Relaxed structures from a DFT study of the reaction O-SiH2(NHtBu)* + N2O → O-SiH(NHtBu)(OH)* + N2 (oxidant's insertion; following O-H* + SiH2(NHtBu)2 → O-SiH2(NHtBu)* + tBuNH2; the grafted Si is bonded to one O of the surface) on α-cristobalite SiO2(101) with 4.9 single silanols per nm²

They can include metastable forms, forms that only their symmetry keeps from distorting, and reference structures, such as a clean host or a free molecule. Many lattices were held, and may come from another functional. Learned potentials proposed many of the starting structures, and made any amorphous part.

A slab (4 C, 27 H, 3 N, 65 O and 33 Si atoms), relaxed in r2SCAN+rVV10 with the first 40 atoms held:
132
Lattice="12.8567 0 0 -2.0524 12.6918 0 0 0 27.5" pbc="T T F"
H 7.08 2.814 6
H 3.353 5.987 6
H -0.375 9.16 6
H 8.755 12.333 6
H 1.73 0.184 6.474
H 10.859 3.357 6.474
H 7.132 6.53 6.474
H 3.405 9.703 6.474
O 5.86 1.102 7.332
O 2.133 4.275 7.332
O 11.262 7.448 7.332
O 7.535 10.621 7.332
Si 6.589 2.542 7.355
Si 2.862 5.715 7.355
Si -0.866 8.888 7.355
Si 8.264 12.061 7.355
Si 2.254 0.295 7.843
O 9.267 0.518 7.773
Si 11.383 3.467 7.843
O 5.539 3.691 7.773
Si 7.656 6.64 7.843
O 1.812 6.864 7.773
Si 3.929 9.813 7.843
O 10.941 10.037 7.773
O 0 2.816 7.898
O 9.129 5.989 7.898
O 5.402 9.162 7.898
O 1.675 12.335 7.898
Si 5.232 0.017 8.345
O 2.383 1.84 8.29
Si 1.505 3.19 8.345
O 11.512 5.013 8.29
Si 10.634 6.363 8.345
O 7.785 8.186 8.29
Si 6.907 9.536 8.345
O 4.058 11.358 8.29
O 7.806 2.577 8.414
O 4.078 5.75 8.414
O 0.351 8.923 8.414
O 9.481 12.096 8.414
Si 9.109 1.722 8.845
O 10.408 2.68 8.865
Si 5.377 4.891 8.855
O 6.68 5.848 8.866
Si 1.649 8.065 8.854
O 2.955 9.018 8.868
Si 10.776 11.238 8.852
O -0.773 12.188 8.867
O 5.274 0.636 9.835
O 1.543 3.837 9.822
O 10.669 7.012 9.82
O 6.898 10.16 9.837
O 8.943 1.138 10.34
O 10.532 10.67 10.344
O 5.187 4.308 10.351
O 1.443 7.496 10.354
O 0.126 2.127 11.211
O 9.167 5.368 11.206
O 1.773 11.654 11.248
Si 4.609 0.378 11.28
Si 0.883 3.559 11.262
Si 9.987 6.765 11.255
O 5.472 8.531 11.33
Si 6.269 9.944 11.306
O 3.585 1.587 11.598
O -0.161 4.744 11.606
O 8.984 7.978 11.598
O 5.279 11.166 11.671
Si 9.442 1.391 11.858
Si 5.663 4.508 11.888
Si 1.913 7.68 11.892
Si 11.066 10.847 11.862
O -0.323 10.201 11.991
O 10.901 0.766 12.13
O 7.142 3.907 12.127
O 3.385 7.057 12.116
O 9.559 2.965 12.201
Si 8.685 4.314 12.342
O 5.77 6.076 12.265
O 2.035 9.234 12.317
O -1.646 12.405 12.268
O 5.76 0.416 12.42
Si 12.458 1.108 12.367
O 2.041 3.581 12.392
O 11.14 6.738 12.39
Si 4.922 7.443 12.402
O 7.456 9.966 12.403
Si 1.193 10.62 12.365
Si 3.357 2.705 12.749
Si -0.398 5.87 12.747
O 8.374 0.661 12.82
O 4.625 3.708 12.839
O 0.87 6.871 12.834
Si 8.763 9.086 12.761
Si 5.077 12.324 12.787
O 10.045 10.069 12.852
O -0.155 1.815 13.816
O 8.913 4.978 13.818
O 1.318 11.318 13.815
O 5.052 8.048 13.912
H 0.756 1.774 14.147
H 9.826 4.942 14.143
O 3.011 1.965 14.159
O -0.747 5.148 14.166
H 5.952 8.217 14.225
O 8.419 8.352 14.173
H 3.351 1.066 14.274
H -0.442 4.239 14.287
H 8.738 7.449 14.289
O 4.963 11.676 14.253
H 1.956 10.847 14.447
H 3.624 9.462 14.847
H 1.909 7.766 15.265
H 0.677 9.04 15.322
O 7.347 2.045 15.354
N 8.523 2.153 15.386
N 9.646 2.257 15.414
N 3.14 10.144 15.436
Si 4.104 11.574 15.635
H 5.257 0.047 15.797
C 1.413 8.492 15.917
C 2.434 9.442 16.541
H 0.882 7.936 16.694
H 3.954 7.913 16.757
H 1.039 11.087 16.794
H 5.063 11.531 16.766
C 3.433 8.645 17.381
C 1.727 10.488 17.398
H 4.18 9.303 17.835
H 2.445 11.163 17.879
H 2.921 8.105 18.183
H 1.154 10.003 18.191

A slab (4 C, 27 H, 3 N, 65 O and 33 Si atoms), relaxed in r2SCAN+rVV10 with the first 40 atoms held:
132
Lattice="12.8567 0 0 -2.0524 12.6918 0 0 0 27.5" pbc="T T F"
H 7.08 2.814 6
H 3.353 5.987 6
H -0.375 9.16 6
H 8.755 12.333 6
H 1.73 0.184 6.474
H 10.859 3.357 6.474
H 7.132 6.53 6.474
H 3.405 9.703 6.474
O 5.86 1.102 7.332
O 2.133 4.275 7.332
O 11.262 7.448 7.332
O 7.535 10.621 7.332
Si 6.589 2.542 7.355
Si 2.862 5.715 7.355
Si -0.866 8.888 7.355
Si 8.264 12.061 7.355
Si 2.254 0.295 7.843
O 9.267 0.518 7.773
Si 11.383 3.467 7.843
O 5.539 3.691 7.773
Si 7.656 6.64 7.843
O 1.812 6.864 7.773
Si 3.929 9.813 7.843
O 10.941 10.037 7.773
O 0 2.816 7.898
O 9.129 5.989 7.898
O 5.402 9.162 7.898
O 1.675 12.335 7.898
Si 5.232 0.017 8.345
O 2.383 1.84 8.29
Si 1.505 3.19 8.345
O 11.512 5.013 8.29
Si 10.634 6.363 8.345
O 7.785 8.186 8.29
Si 6.907 9.536 8.345
O 4.058 11.358 8.29
O 7.806 2.577 8.414
O 4.078 5.75 8.414
O 0.351 8.923 8.414
O 9.481 12.096 8.414
Si 9.11 1.722 8.85
Si 5.38 4.894 8.849
O 10.41 2.679 8.865
O 6.68 5.852 8.865
Si 1.65 8.062 8.85
O 2.951 9.022 8.869
Si 10.775 11.237 8.851
O -0.772 12.186 8.87
O 5.229 0.621 9.844
O 1.547 3.821 9.831
O 10.682 7.02 9.815
O 6.897 10.175 9.832
O 5.21 4.307 10.344
O 1.465 7.444 10.333
O 10.512 10.667 10.339
O 8.945 1.157 10.354
O 0.171 2.101 11.248
O 9.224 5.335 11.183
Si 10.011 6.749 11.25
Si 4.607 0.418 11.321
Si 0.906 3.544 11.282
O 5.454 8.556 11.306
Si 6.272 9.955 11.303
O 1.749 11.707 11.381
O -0.151 4.72 11.624
O 8.983 7.94 11.597
O 3.619 1.648 11.664
O 5.29 11.174 11.695
Si 9.464 1.385 11.872
Si 5.715 4.544 11.865
Si 1.949 7.643 11.864
O -0.327 10.15 11.932
Si 11.064 10.811 11.853
O 10.925 0.748 12.109
O 7.182 3.916 12.114
O 3.422 7.029 12.116
O 9.591 2.953 12.245
O 5.848 6.116 12.21
O 2.071 9.212 12.22
Si 8.727 4.311 12.341
O -1.631 12.362 12.284
O 5.806 0.466 12.406
Si 12.479 1.07 12.381
O 2.052 3.594 12.423
O 11.168 6.739 12.382
Si 4.955 7.45 12.382
O 7.464 9.945 12.394
Si 1.175 10.552 12.367
Si -0.375 5.868 12.746
O 8.413 0.644 12.841
Si 3.406 2.788 12.802
O 4.663 3.805 12.839
O 0.903 6.859 12.821
Si 8.762 9.053 12.755
O 10.052 10.028 12.847
Si 5.093 12.341 12.801
O -0.163 1.751 13.848
O 8.946 5.032 13.791
O 5.11 8.041 13.896
O 1.238 11.024 13.914
H 9.848 4.981 14.142
H 0.727 1.678 14.219
O -0.728 5.176 14.18
H 6.018 8.196 14.194
O 8.405 8.314 14.162
O 3.12 2.149 14.262
H -0.351 4.304 14.346
H 8.694 7.396 14.251
O 4.912 11.724 14.276
H 1.925 10.508 14.461
H 3.85 1.74 14.754
H 3.814 9.438 14.875
H 1.952 12.388 14.885
N 6.494 2.659 15.172
N 7.574 2.499 15.285
H 2.455 7.5 15.346
O 4.728 0.051 15.442
H 1.008 8.524 15.355
N 3.231 10.054 15.445
Si 3.897 11.652 15.551
C 1.824 8.139 15.972
C 2.644 9.28 16.574
H 1.391 7.517 16.76
H 0.954 10.633 16.762
H 4.644 11.976 16.776
H 4.416 8.066 16.86
C 1.742 10.204 17.386
C 3.76 8.711 17.451
H 2.308 11.027 17.835
H 4.364 9.514 17.884
H 1.27 9.646 18.197
H 3.345 8.116 18.269

A slab (4 C, 27 H, 3 N, 65 O and 33 Si atoms), relaxed in r2SCAN+rVV10 with the first 40 atoms held:
132
Lattice="12.8567 0 0 -2.0524 12.6918 0 0 0 27.5" pbc="T T F"
H 7.08 2.814 6
H 3.353 5.987 6
H -0.375 9.16 6
H 8.755 12.333 6
H 1.73 0.184 6.474
H 10.859 3.357 6.474
H 7.132 6.53 6.474
H 3.405 9.703 6.474
O 5.86 1.102 7.332
O 2.133 4.275 7.332
O 11.262 7.448 7.332
O 7.535 10.621 7.332
Si 6.589 2.542 7.355
Si 2.862 5.715 7.355
Si -0.866 8.888 7.355
Si 8.264 12.061 7.355
Si 2.254 0.295 7.843
O 9.267 0.518 7.773
Si 11.383 3.467 7.843
O 5.539 3.691 7.773
Si 7.656 6.64 7.843
O 1.812 6.864 7.773
Si 3.929 9.813 7.843
O 10.941 10.037 7.773
O 0 2.816 7.898
O 9.129 5.989 7.898
O 5.402 9.162 7.898
O 1.675 12.335 7.898
Si 5.232 0.017 8.345
O 2.383 1.84 8.29
Si 1.505 3.19 8.345
O 11.512 5.013 8.29
Si 10.634 6.363 8.345
O 7.785 8.186 8.29
Si 6.907 9.536 8.345
O 4.058 11.358 8.29
O 7.806 2.577 8.414
O 4.078 5.75 8.414
O 0.351 8.923 8.414
O 9.481 12.096 8.414
Si 9.108 1.723 8.843
O 10.409 2.679 8.866
Si 5.373 4.89 8.851
O 6.68 5.843 8.867
Si 1.652 8.067 8.851
O 2.956 9.02 8.866
Si 10.777 11.237 8.854
O -0.773 12.189 8.867
O 5.285 0.638 9.833
O 1.537 3.834 9.823
O 10.681 6.983 9.833
O 6.909 10.16 9.837
O 8.936 1.143 10.34
O 5.138 4.304 10.338
O 1.459 7.497 10.348
O 10.541 10.677 10.35
O 0.132 2.127 11.228
O 9.152 5.38 11.247
O 1.777 11.652 11.231
Si 4.621 0.369 11.276
Si 0.892 3.56 11.271
Si 10.019 6.749 11.282
O 5.517 8.501 11.322
Si 6.295 9.924 11.31
O 3.596 1.575 11.598
O -0.149 4.74 11.629
O 9.036 7.984 11.606
O 5.294 11.137 11.682
Si 9.431 1.39 11.857
Si 5.656 4.476 11.862
Si 1.942 7.691 11.881
Si 11.079 10.85 11.869
O 7.13 3.837 12.011
O -0.308 10.207 11.996
O 10.893 0.765 12.128
O 3.413 7.06 12.102
O 9.55 2.958 12.23
Si 8.646 4.294 12.331
O 5.789 6.038 12.258
O 2.067 9.246 12.301
O -1.643 12.41 12.278
O 5.77 0.389 12.421
Si 12.449 1.105 12.368
O 2.059 3.571 12.39
O 11.166 6.704 12.419
Si 4.955 7.417 12.393
O 7.482 9.952 12.406
Si 1.211 10.623 12.358
O 8.374 0.65 12.826
Si 3.365 2.688 12.752
O 4.64 3.684 12.844
Si -0.348 5.868 12.782
O 0.893 6.905 12.822
Si 8.793 9.081 12.771
Si 5.086 12.299 12.791
O 10.065 10.077 12.868
O -0.211 1.804 13.834
O 8.801 4.988 13.797
O 1.35 11.327 13.807
O 5.094 8.021 13.903
H 3.314 1.024 14.246
H 0.7 1.814 14.167
O 3.018 1.941 14.159
O -0.497 5.175 14.237
H 5.996 8.173 14.218
O 8.448 8.336 14.177
H -0.554 4.212 14.258
H 8.81 7.449 14.301
O 4.983 11.66 14.261
H 1.974 10.843 14.442
H 9.097 4.414 14.513
H 3.618 9.42 14.795
H 1.865 7.744 15.189
N 9.786 2.417 15.345
H 0.67 9.044 15.336
O 10.297 0.169 15.364
N 10.037 1.316 15.352
N 3.158 10.09 15.417
Si 4.184 11.466 15.666
C 1.41 8.454 15.885
H 3.348 12.655 15.955
C 2.472 9.351 16.515
H 3.964 7.782 16.601
H 0.888 7.878 16.653
H 5.194 11.306 16.74
H 1.126 11.011 16.898
C 3.48 8.49 17.279
C 1.821 10.369 17.446
H 4.255 9.107 17.743
H 2.569 11.004 17.935
H 2.981 7.92 18.068
H 1.266 9.854 18.233

A slab (4 C, 27 H, 3 N, 65 O and 33 Si atoms), relaxed in r2SCAN+rVV10 with the first 40 atoms held:
132
Lattice="12.8567 0 0 -2.0524 12.6918 0 0 0 27.5" pbc="T T F"
H 7.08 2.814 6
H 3.353 5.987 6
H -0.375 9.16 6
H 8.755 12.333 6
H 1.73 0.184 6.474
H 10.859 3.357 6.474
H 7.132 6.53 6.474
H 3.405 9.703 6.474
O 5.86 1.102 7.332
O 2.133 4.275 7.332
O 11.262 7.448 7.332
O 7.535 10.621 7.332
Si 6.589 2.542 7.355
Si 2.862 5.715 7.355
Si -0.866 8.888 7.355
Si 8.264 12.061 7.355
Si 2.254 0.295 7.843
O 9.267 0.518 7.773
Si 11.383 3.467 7.843
O 5.539 3.691 7.773
Si 7.656 6.64 7.843
O 1.812 6.864 7.773
Si 3.929 9.813 7.843
O 10.941 10.037 7.773
O 0 2.816 7.898
O 9.129 5.989 7.898
O 5.402 9.162 7.898
O 1.675 12.335 7.898
Si 5.232 0.017 8.345
O 2.383 1.84 8.29
Si 1.505 3.19 8.345
O 11.512 5.013 8.29
Si 10.634 6.363 8.345
O 7.785 8.186 8.29
Si 6.907 9.536 8.345
O 4.058 11.358 8.29
O 7.806 2.577 8.414
O 4.078 5.75 8.414
O 0.351 8.923 8.414
O 9.481 12.096 8.414
Si 9.109 1.722 8.846
O 10.408 2.68 8.864
Si 5.377 4.891 8.854
O 6.68 5.848 8.866
Si 1.649 8.065 8.853
O 2.955 9.018 8.867
Si 10.776 11.238 8.852
O -0.773 12.188 8.867
O 5.271 0.634 9.836
O 1.542 3.837 9.821
O 10.673 7.012 9.82
O 6.899 10.161 9.836
O 8.943 1.141 10.343
O 5.186 4.306 10.349
O 10.531 10.671 10.344
O 1.443 7.49 10.35
O 0.132 2.124 11.213
O 9.169 5.367 11.2
Si 4.608 0.379 11.283
Si 0.883 3.559 11.262
Si 9.989 6.763 11.253
O 5.467 8.535 11.324
Si 6.269 9.945 11.305
O 1.767 11.658 11.255
O 3.588 1.593 11.601
O -0.165 4.74 11.603
O 8.985 7.976 11.592
O 5.283 11.171 11.67
Si 9.441 1.394 11.862
Si 5.663 4.511 11.885
Si 1.913 7.677 11.889
Si 11.064 10.844 11.864
O -0.325 10.199 11.992
O 10.901 0.77 12.133
O 7.143 3.907 12.123
O 3.386 7.054 12.114
O 9.559 2.967 12.207
Si 8.684 4.317 12.339
O 5.774 6.079 12.256
O 2.034 9.232 12.307
O -1.649 12.402 12.272
O 5.76 0.416 12.424
Si 12.458 1.108 12.369
O 2.043 3.588 12.39
O 11.138 6.735 12.39
Si 4.922 7.444 12.396
O 7.455 9.96 12.403
Si 1.191 10.617 12.367
Si 3.358 2.712 12.75
Si -0.399 5.866 12.745
O 8.373 0.665 12.826
O 4.626 3.715 12.84
O 0.869 6.868 12.828
Si 8.762 9.081 12.758
Si 5.077 12.324 12.79
O 10.043 10.065 12.851
O -0.152 1.816 13.818
O 8.907 4.992 13.811
O 1.322 11.3 13.824
O 5.056 8.047 13.907
H 0.758 1.773 14.149
H 9.815 4.944 14.148
O 3.006 1.981 14.163
O -0.742 5.144 14.165
H 5.956 8.217 14.219
O 8.421 8.339 14.167
H 3.368 1.095 14.301
H -0.441 4.233 14.282
H 8.722 7.428 14.27
O 4.962 11.666 14.252
H 1.961 10.82 14.449
H 3.639 9.434 14.826
H 1.964 7.708 15.237
H 0.713 8.963 15.299
N 8.568 2.132 15.439
N 9.681 2.309 15.406
N 3.153 10.106 15.425
O 7.401 1.947 15.474
Si 4.12 11.532 15.641
H 5.275 0.001 15.839
C 1.455 8.421 15.892
C 2.46 9.381 16.525
H 0.93 7.851 16.663
H 4.004 7.873 16.724
H 1.035 10.996 16.8
H 5.091 11.463 16.759
C 3.471 8.589 17.356
C 1.738 10.405 17.394
H 4.207 9.253 17.819
H 2.444 11.09 17.878
H 2.967 8.032 18.15
H 1.179 9.9 18.185

A slab (4 C, 27 H, 3 N, 65 O and 33 Si atoms), relaxed in r2SCAN+rVV10 with the first 40 atoms held:
132
Lattice="12.8567 0 0 -2.0524 12.6918 0 0 0 27.5" pbc="T T F"
H 7.08 2.814 6
H 3.353 5.987 6
H -0.375 9.16 6
H 8.755 12.333 6
H 1.73 0.184 6.474
H 10.859 3.357 6.474
H 7.132 6.53 6.474
H 3.405 9.703 6.474
O 5.86 1.102 7.332
O 2.133 4.275 7.332
O 11.262 7.448 7.332
O 7.535 10.621 7.332
Si 6.589 2.542 7.355
Si 2.862 5.715 7.355
Si -0.866 8.888 7.355
Si 8.264 12.061 7.355
Si 2.254 0.295 7.843
O 9.267 0.518 7.773
Si 11.383 3.467 7.843
O 5.539 3.691 7.773
Si 7.656 6.64 7.843
O 1.812 6.864 7.773
Si 3.929 9.813 7.843
O 10.941 10.037 7.773
O 0 2.816 7.898
O 9.129 5.989 7.898
O 5.402 9.162 7.898
O 1.675 12.335 7.898
Si 5.232 0.017 8.345
O 2.383 1.84 8.29
Si 1.505 3.19 8.345
O 11.512 5.013 8.29
Si 10.634 6.363 8.345
O 7.785 8.186 8.29
Si 6.907 9.536 8.345
O 4.058 11.358 8.29
O 7.806 2.577 8.414
O 4.078 5.75 8.414
O 0.351 8.923 8.414
O 9.481 12.096 8.414
Si 9.108 1.722 8.847
O 10.409 2.678 8.864
Si 5.378 4.891 8.854
O 6.679 5.848 8.866
Si 1.65 8.067 8.854
O 2.956 9.018 8.867
Si 10.776 11.238 8.853
O -0.773 12.188 8.867
O 5.28 0.632 9.834
O 1.542 3.825 9.827
O 10.674 7.009 9.821
O 6.9 10.161 9.836
O 8.932 1.153 10.347
O 5.184 4.306 10.349
O 10.53 10.673 10.346
O 1.441 7.503 10.355
O 0.126 2.116 11.229
O 9.182 5.344 11.193
O 1.765 11.645 11.234
Si 4.608 0.365 11.273
Si 0.888 3.546 11.271
Si 9.99 6.747 11.251
O 5.475 8.517 11.311
Si 6.269 9.932 11.303
O 3.581 1.577 11.579
O -0.152 4.733 11.612
O 8.978 7.954 11.592
O 5.274 11.149 11.672
Si 9.426 1.389 11.87
Si 5.662 4.502 11.886
Si 1.911 7.686 11.894
Si 11.057 10.837 11.868
O -0.329 10.198 11.993
O 10.887 0.756 12.121
O 7.144 3.906 12.119
O 3.383 7.061 12.112
O 9.555 2.956 12.239
Si 8.685 4.312 12.346
O 5.763 6.068 12.268
O 2.028 9.237 12.331
O -1.662 12.393 12.29
O 5.75 0.397 12.421
Si 12.44 1.096 12.375
O 2.048 3.564 12.401
O 11.141 6.725 12.388
Si 4.922 7.441 12.394
O 7.454 9.944 12.401
Si 1.186 10.624 12.364
Si 3.366 2.683 12.742
Si -0.394 5.864 12.747
O 8.358 0.648 12.822
O 4.629 3.693 12.836
O 0.869 6.871 12.831
Si 8.758 9.06 12.758
O 10.039 10.045 12.848
Si 5.068 12.305 12.789
O -0.198 1.802 13.832
O 8.902 5.023 13.801
O 1.312 11.35 13.804
O 5.053 8.059 13.898
O 3.058 1.915 14.147
H 3.269 0.968 14.174
H 0.689 1.709 14.208
H 9.804 4.972 14.152
O -0.729 5.143 14.171
H 8.687 7.392 14.249
H 5.951 8.226 14.216
O 8.42 8.316 14.166
H -0.418 4.236 14.28
O 4.947 11.65 14.251
H 1.921 10.87 14.459
H 3.547 9.452 14.776
H 1.751 7.801 15.194
H 0.59 9.118 15.442
N 3.102 10.113 15.417
Si 4.144 11.482 15.658
C 1.347 8.498 15.933
H 3.317 12.682 15.93
H 3.924 7.76 16.494
C 2.459 9.357 16.529
H 0.856 7.91 16.713
H 5.141 11.317 16.741
O 2.344 0.814 16.779
H 1.156 11.021 17.03
N 3.12 1.663 17.057
C 3.489 8.458 17.215
N 3.86 2.47 17.324
C 1.875 10.359 17.52
H 4.299 9.049 17.652
H 3.023 7.876 18.014
H 2.659 10.973 17.979
H 1.362 9.832 18.328

A slab (4 C, 27 H, 3 N, 65 O and 33 Si atoms), relaxed in r2SCAN+rVV10 with the first 40 atoms held:
132
Lattice="12.8567 0 0 -2.0524 12.6918 0 0 0 27.5" pbc="T T F"
H 7.08 2.814 6
H 3.353 5.987 6
H -0.375 9.16 6
H 8.755 12.333 6
H 1.73 0.184 6.474
H 10.859 3.357 6.474
H 7.132 6.53 6.474
H 3.405 9.703 6.474
O 5.86 1.102 7.332
O 2.133 4.275 7.332
O 11.262 7.448 7.332
O 7.535 10.621 7.332
Si 6.589 2.542 7.355
Si 2.862 5.715 7.355
Si -0.866 8.888 7.355
Si 8.264 12.061 7.355
Si 2.254 0.294 7.843
O 9.266 0.518 7.774
Si 11.383 3.467 7.843
O 5.539 3.691 7.774
Si 7.656 6.64 7.843
O 1.812 6.864 7.774
Si 3.929 9.813 7.843
O 10.942 10.037 7.774
O 0 2.816 7.898
O 9.129 5.989 7.898
O 5.402 9.162 7.898
O 1.675 12.335 7.898
Si 5.232 0.017 8.345
O 2.383 1.84 8.29
Si 1.505 3.19 8.345
O 11.512 5.013 8.29
Si 10.634 6.363 8.345
O 7.785 8.186 8.29
Si 6.907 9.536 8.345
O 4.058 11.358 8.29
O 7.806 2.577 8.414
O 4.078 5.75 8.414
O 0.351 8.923 8.414
O 9.48 12.096 8.414
Si 9.109 1.722 8.849
Si 10.776 11.238 8.849
O 10.41 2.678 8.865
Si 5.377 4.892 8.856
O 6.68 5.848 8.866
Si 1.647 8.066 8.852
O 2.957 9.015 8.869
O -0.773 12.188 8.868
O 5.283 0.635 9.835
O 1.544 3.831 9.824
O 10.69 7.009 9.818
O 6.906 10.138 9.851
O 1.412 7.494 10.345
O 10.524 10.668 10.336
O 8.94 1.155 10.351
O 5.187 4.319 10.357
O 0.147 2.107 11.22
O 9.204 5.328 11.179
Si 10.006 6.734 11.244
O 1.8 11.624 11.227
Si 4.625 0.353 11.28
Si 0.896 3.542 11.268
O 5.49 8.497 11.348
Si 6.296 9.902 11.328
O 3.592 1.552 11.611
O -0.151 4.72 11.621
O 8.985 7.936 11.576
O 5.311 11.124 11.711
Si 11.078 10.829 11.847
Si 9.446 1.386 11.873
Si 5.669 4.499 11.895
Si 1.909 7.662 11.875
O -0.309 10.182 11.941
O 3.378 7.014 12.037
O 10.908 0.754 12.118
O 7.156 3.907 12.111
O 9.567 2.952 12.251
Si 8.697 4.309 12.339
O 5.761 6.058 12.315
O 2.046 9.211 12.315
Si 1.201 10.597 12.341
O -1.637 12.383 12.27
O 5.776 0.38 12.421
Si 12.465 1.086 12.368
O 2.062 3.566 12.391
O 11.151 6.719 12.386
Si 4.893 7.418 12.403
O 7.478 9.896 12.437
O 8.385 0.64 12.829
Si 3.369 2.68 12.753
O 4.646 3.672 12.84
Si -0.388 5.856 12.752
O 0.879 6.857 12.834
Si 8.81 9.03 12.757
O 10.071 10.037 12.832
Si 5.095 12.3 12.803
O -0.16 1.786 13.824
O 8.907 5.039 13.787
O 1.295 11.306 13.789
O 4.894 8.031 13.911
H 9.808 4.993 14.143
H 0.748 1.742 14.16
O 3.017 1.953 14.169
O -0.736 5.146 14.179
H 8.68 7.314 14.184
O 8.59 8.276 14.179
H 3.346 1.051 14.286
H -0.401 4.251 14.314
H 5.729 8.281 14.329
O 4.972 11.676 14.285
H 1.92 10.84 14.438
H 3.581 9.486 14.85
H 1.879 7.781 15.294
H 0.638 9.045 15.357
N 3.097 10.168 15.439
N 8.087 11.117 15.471
Si 4.043 11.608 15.626
H 5.198 0.094 15.692
N 7.317 10.324 15.682
C 1.385 8.506 15.947
O 6.502 9.494 15.91
C 2.405 9.468 16.554
H 0.866 7.951 16.733
H 3.93 7.943 16.767
H 0.992 11.098 16.808
H 4.935 11.629 16.811
C 3.419 8.684 17.389
C 1.698 10.516 17.409
H 4.175 9.35 17.816
H 2.415 11.206 17.871
H 2.921 8.158 18.208
H 1.144 10.034 18.217

A slab (4 C, 27 H, 1 N, 65 O and 33 Si atoms), relaxed in r2SCAN+rVV10 with the first 40 atoms held:
130
Lattice="12.8567 0 0 -2.0524 12.6918 0 0 0 27.5" pbc="T T F"
H 7.08 2.814 6
H 3.353 5.987 6
H -0.375 9.16 6
H 8.755 12.333 6
H 1.73 0.184 6.474
H 10.859 3.357 6.474
H 7.132 6.53 6.474
H 3.405 9.703 6.474
O 5.86 1.102 7.332
O 2.133 4.275 7.332
O 11.262 7.448 7.332
O 7.535 10.621 7.332
Si 6.589 2.542 7.355
Si 2.862 5.715 7.355
Si -0.866 8.888 7.355
Si 8.264 12.061 7.355
Si 2.254 0.295 7.843
O 9.267 0.518 7.773
Si 11.383 3.467 7.843
O 5.539 3.691 7.773
Si 7.656 6.64 7.843
O 1.812 6.864 7.773
Si 3.929 9.813 7.843
O 10.941 10.037 7.773
O 0 2.816 7.898
O 9.129 5.989 7.898
O 5.402 9.162 7.898
O 1.675 12.335 7.898
Si 5.232 0.017 8.345
O 2.383 1.84 8.29
Si 1.505 3.19 8.345
O 11.512 5.013 8.29
Si 10.634 6.363 8.345
O 7.785 8.186 8.29
Si 6.907 9.536 8.345
O 4.058 11.358 8.29
O 7.806 2.577 8.414
O 4.078 5.75 8.414
O 0.351 8.923 8.414
O 9.481 12.096 8.414
Si 9.109 1.722 8.849
Si 5.38 4.893 8.849
Si 1.65 8.063 8.85
O 10.41 2.678 8.864
O 6.679 5.851 8.864
O 2.951 9.022 8.868
Si 10.774 11.237 8.851
O -0.772 12.185 8.868
O 5.227 0.624 9.842
O 1.553 3.829 9.826
O 10.689 7.022 9.814
O 6.899 10.179 9.83
O 5.207 4.303 10.344
O 1.466 7.441 10.33
O 10.511 10.669 10.339
O 8.946 1.153 10.351
O 0.191 2.101 11.241
O 9.231 5.34 11.183
Si 10.021 6.752 11.249
Si 4.617 0.421 11.322
Si 0.916 3.549 11.277
O 5.463 8.559 11.301
Si 6.281 9.959 11.304
O 1.763 11.708 11.389
O -0.147 4.72 11.617
O 8.995 7.944 11.595
O 3.623 1.646 11.669
O 5.304 11.179 11.704
Si 9.476 1.389 11.865
Si 5.723 4.538 11.861
Si 1.957 7.642 11.859
O -0.318 10.153 11.917
Si 11.071 10.813 11.85
O 10.939 0.751 12.092
O 7.192 3.912 12.097
O 3.432 7.029 12.103
O 9.608 2.957 12.229
O 5.855 6.112 12.198
O 2.077 9.21 12.213
Si 8.734 4.309 12.335
O -1.621 12.363 12.283
O 5.821 0.476 12.4
Si 12.491 1.074 12.372
O 2.067 3.609 12.412
O 11.178 6.74 12.38
Si 4.965 7.448 12.371
O 7.478 9.947 12.39
Si 1.181 10.55 12.364
Si -0.366 5.866 12.742
O 8.429 0.655 12.843
Si 3.411 2.791 12.801
O 4.68 3.794 12.845
O 0.913 6.855 12.816
Si 8.773 9.055 12.754
O 10.064 10.028 12.847
Si 5.107 12.354 12.804
O -0.158 1.762 13.837
O 8.946 5.019 13.792
O 5.12 8.037 13.886
O 1.232 11.009 13.915
H 9.845 4.967 14.147
H 0.729 1.689 14.217
O -0.714 5.17 14.175
H 6.029 8.182 14.188
O 8.413 8.316 14.16
O 3.104 2.16 14.262
H -0.35 4.29 14.331
H 8.706 7.4 14.258
O 4.923 11.748 14.283
H 1.93 10.5 14.457
H 3.811 1.702 14.746
H 3.843 9.472 14.836
H 1.94 12.371 14.866
H 2.573 7.484 15.282
H 1.082 8.444 15.326
O 4.712 0.058 15.413
N 3.247 10.063 15.419
Si 3.891 11.67 15.543
C 1.923 8.084 15.927
C 2.699 9.248 16.539
H 1.528 7.429 16.708
H 4.522 8.102 16.784
H 0.954 10.522 16.766
H 4.617 12 16.778
C 3.847 8.709 17.395
C 1.769 10.12 17.375
H 4.422 9.528 17.837
H 2.305 10.96 17.829
H 3.466 8.082 18.206
H 1.332 9.53 18.183
